DFT results

VTiP2S6, two-dimensional (2D) nanosheet, -0.8% biaxial strain in its plane | DFT (LDA) | computed band gap 0.00 eV